Simulation summary

Compound & Functional & Remark & Total dielectric constant (electronic + ionic) \\
\hline
amorphous 81.8Ta$_{2}$O$_{5}$·18.2PbO & r²SCAN & a learned potential made the glass & 17.5 \\